Formula, Symmetry, System, Theory, Remark, Result
YFeIrSi2, "I-4m2, no. 119", -, DFT-PBEsol, -, computed energy gap 0.00 eV
SrSc2FeO6, "R-3, no. 148", "neutral vacant scandium site, 30-atom cell, chemical potentials of the pure elements", DFT-HSE06, doubtful: it includes the strain energy of another functional's geometry, energy of formation 8.22 eV